First-principles data

At the DFT-r2SCAN level, Hf3Pd4Si4 in Immm (in the unit cell of Nb3Pd4Si4) shows a calculated electronic band gap of 0.00 eV.
At the CAM-B3LYP level, Cd4Hg2SeSTe4 in C222 (ε_biax = +0.5% in the (001) plane) shows a calculated electronic band gap of 3.12 eV.